Simulation summary

At the r2SCAN+U level, CdFe₂HfO₆ (Pbcm, #57) shows a net spin moment of 0.00 μ_B/atom. At the r2SCAN+rVV10 level, LaHfO₂(AsO₄) (P1̄, #2) shows a net spin moment of 0.00 μ_B/atom. At the r²SCAN level, NbO2F (R3m) shows a net spin moment of 0.00 μ_B/atom. According to r²SCAN, Ta₂VN₅ (Pm, #6) has a net spin moment of 0.00 μ_B/atom.